Simulation summary

Pd3Pb [Pm-3m] (r2SCAN structure) was studied in r2SCAN+SOC + Boltzmann transport with a constant relaxation time (remark: the same calculation in r2SCAN missed its lab check on Hall coefficients for a constant mean free path), where its ordinary weak-field Hall coefficient at 295 K (negative if electron-like) equals 85.7 ×10⁻¹⁰ m³/C. Within r²SCAN, an O vacancy holding one H (charge 0; as H on metal; the missing O was bonded to 3 Ga; nearest metals Ga at 1.3 Å, Ga at 1.7 Å, Ga at 2.8 Å, Ga at 3.3 Å and Ga at 3.5 Å) in a-GaZnO (Ga:Zn = 5:1) (remark: not checked against measurements; a learned potential made the glass; this form is never the stable one in HSE06) is found to have a standard deviation of the whole ESR pattern from In, Ga and H hyperfine splittings of 80.6 mT, a standard deviation of the whole ESR pattern from In, Ga and H hyperfine splittings (without the nucleus that adds most) of 40.6 mT and a participation ratio of the spin (as a share of a cell of about 170 atoms) of 0.050. The bound P–vacancy pair, with the vacancy on the Al site, in intermetallic CuAl₂ [I4/mcm] (P coordinated by 2 Cu and 4 Al) was studied in RPBE on rescaled r2SCAN geometries (remark: not checked against measurements), where its binding energy of interstitial P to the vacancy (positive if they attract, without zero-point energy) equals 1.66 eV and its binding energy of interstitial P to the vacancy (positive if they attract, with zero-point energy from r2SCAN) equals 1.67 eV. the gas-phase dissociation MoO2F⁺ → MoOF + O⁺ was studied in ωB97M-V//ωB97X-D3(BJ) (remark: not checked against measurements), where its dissociation energy at 0 K equals 10.24 eV. An O atom (of a hydroxyl; neighbours Zn at 2.04 Å (which has 5 O), Ga at 2.17 Å (6 O), In at 2.32 Å (6 O); H at 0.986 Å; 0.99 Å from the defect) at interstitial H (charge +1; as a hydroxyl; nearest metals Zn at 2.2 Å, In at 2.6 Å, Ga at 2.7 Å, In at 2.8 Å and Ga at 2.9 Å) in amorphous-phase InGaZnO₄ was studied in HSE06 on r2SCAN geometries (remark: such values missed their lab check; a learned potential made the glass), where its quadrupole coupling C_Q of ¹⁷O equals -4.91 MHz and its field-gradient asymmetry η equals 0.53. Within ωB97M-V/SMD//B3LYP-D4, the second intermediate in the aqueous cleavage of the B-O bond of B(OH)2-OSi(OH)3 (a cluster model of borosilicate glass) by acid hydrolysis with H3O⁺ (3 further explicit waters, etchant at 1 mol/L, associative path; at this point: adduct) is found to have a B-O Wiberg bond order (bond to the leaving group) of 0.60, an intrinsic atomic orbital charge on the central B of 0.92 e and an intrinsic atomic orbital charge on the leaving O of -0.78 e. Within r2SCAN+rVV10, isolated Cd atom on free-standing monolayer h-BN with a four-atom hole (one N and its 3 neighbours) passivated by one H on each of its 6 rim atoms (remark: this method missed its lab check) is found to have a binding energy (at its deepest site, against the free atom, positive if bound) of 0.23 eV, an energy relative to the free atom (at the transition state for passing through) of 1.95 eV, an energy relative to bulk Cd (at its deepest site) of 1.10 eV, an energy relative to bulk Cd (at the transition state for passing through) of 3.27 eV, an energy relative to an adatom on the pristine sheet (at its deepest site) of -0.06 eV and an energy relative to an adatom on the pristine sheet (at the transition state for passing through) of 2.12 eV. Within transition-state theory on rev-vdW-DF2//r2SCAN+rVV10, HfCl4 adsorbed on a full inhibitor layer of methanesulfonic acid (bound by MeSO3H → CH3SO3* + ½ H2; 5.7 per nm²), less one molecule per cell, on bare (0001) face of ruthenium (supercell area 1.57 nm², p_gas = 10 Pa) (remark: not checked against measurements; a better pose may have been missed; the inhibitors move aside, over an unknown barrier; with estimated vibrations) is found to have a log10 of the equilibrium fractional coverage by the intact molecule, ignoring reactions (250 °C) of -0.9. the aqueous reaction SiF₃-N(SiH₃)₂ + HF + CH3COOH (Si–N cleavage, silicon nitride cluster model) (3 extra explicit H2O, [preassociated etchant] = 1 M, associative mechanism) was studied in ωB97M-V/C-PCM//B3LYP-D4 (remark: this method missed its lab check), where its Gibbs energy of the third intermediate relative to the separated reactants (adduct, 25 °C) equals -20.9 kJ/mol, its Gibbs energy of the fourth intermediate relative to the separated reactants (adduct, 25 °C) equals -7.4 kJ/mol, its Gibbs energy of the fifth transition state relative to the separated reactants (Si-N breaks, 25 °C) equals 18.6 kJ/mol and its Gibbs energy of the product complex relative to the separated reactants (25 °C) equals -26.3 kJ/mol. Within B3LYP-D4/C-PCM, the third transition state in the aqueous cleavage of the B-N bond of B(OH)2-NHBH2 (a cluster model of boron nitride) by HF2⁻ (3 further explicit waters, etchant at 1 mol/L, associative path; at this point: B-N breaks) is found to have a B-N distance (bond to the leaving group) of 1.876 Å and a magnitude of the imaginary frequency of 196 cm-1. Within RPBE ΔSCF on r2SCAN+rVV10 geometries, a C atom (bonded to 3 H and N; one of 2 alike) of intact adsorbed SiMe3(NMe2) on adsorbate-free Mo (110) facet (coverage = 0.89/nm2) (remark: its lab check passed, but had no case like this; at best metastable, as a reacted form is lower) is found to have a core-level C 1s binding energy (from the Fermi level, calibrated to one measured line) of 285.81 eV. Within optB88-vdW//rev-vdW-DF2, the Ir(211) surface [Fm-3m] (remark: not checked against measurements) is found to have a surface energy of 2.88 J/m².